formula  symmetry  system  method  remark  ionization energy [eV]  measured
cubic aluminium nitride  F-43m, No. 216  (110)-oriented surface, 18.6 Å film  PBE  -  5.66  AlN (P63mc): ionisation energy = 9.5 eV (air-exposed epitaxial film, unchanged after sputter and anneal, synchrotron ARUPS)
orthorhombic hafnium germanate  Cmmm, No. 65  (100)-oriented surface, 6.5 Å film  PBEsol  -  8.12  -
trigonal In₃AlGa₂P₃As₃  P31m, No. 157  (10-10)-oriented surface, 18.5 Å film  PBE+D3(BJ)  -  4.64  -
trigonal Ga₃PAsSb  P3m1, No. 156  (11-20)-oriented surface, 4.1 Å film  HSE06  -  5.60  -
zinc-blende carborundum  -  (110)-oriented surface, 9.2 Å film, hydrogen-capped  HSE06@PBE  -  5.67  -
rhombohedral Al₂PAs  R3m, No. 160  (11-20)-oriented surface, 9.9 Å film  HSE06@PBE  -  5.91  -
wurtzite gallium monophosphide  -  (11-20)-oriented surface, 5.7 Å film  PBEsol+D3(BJ)  -  5.69  GaP (F-43m): ionisation energy = 6.01 eV
zinc-blende cadmium(II) telluride  F-43m, No. 216  (110)-oriented surface, 11.6 Å film  PBE  -  5.19  ionisation energy = 5.78 eV ((110) face, photothreshold)
wurtzite aluminum monophosphide  P6₃mc, No. 186  (10-10)-oriented surface, 6.7 Å film  PBE  -  5.76  -
chalcopyrite BeSiAs₂  -  (110)-oriented surface, 3.8 Å film  WC  -  5.64  -
Mo2SeSTe2  -  sheet  PBEsol  doubtful  5.72  -
Ruddlesden-Popper dibarium stannate  I4/mmm, No. 139  (001)-oriented surface, 19.9 Å film  PBE  -  3.29  -